First-principles data

Ga1 Ge1 In1 Te3 in #156, point defect Zn_Ga, on 1 of 4 sublattice sites | r2SCAN | a-axis length 4.265 angstrom | c-axis lattice parameter 10.35 angstrom | mean dopant–neighbour distance over the 6 closest atoms 2.928 angstrom | volumetric strain based on volume per atom -0.550 %